Computed values

formula; theory; remark; logarithm of the equilibrium constant (log_10 K) at 25 °C; standard Gibbs free energy of reaction at 25 °C [kJ mol⁻¹]
the aqueous equilibrium [HfF5(OH)]²⁻ + HF ⇌ [HfF6]²⁻ + H2O; ωB97M-V/SMD//B3LYP-D4 with 12 explicit outer waters; not checked against measurements, and ωB97M-V/SMD's mean absolute error on binding constants is 1.8 log units; 6.8; -39.0